First-principles data

DFT-HSE06 predicts that PH2I2 (space group C2) has a computed least direct gap of 2.79 eV. r²SCAN+U gives BaNiAc2O5 (space group Immm, orthorhombic) a density of 8.12 g/cm³ and an energy above competing phases of 50 meV/atom. r²SCAN+rVV10 predicts that wolframite InTaO4 has a formation energy of -2.68 eV/atom. DFT-r2SCAN predicts that Tl2CuBeF6 (space group C2/c, monoclinic) has a volume of 15.7 Å³/atom.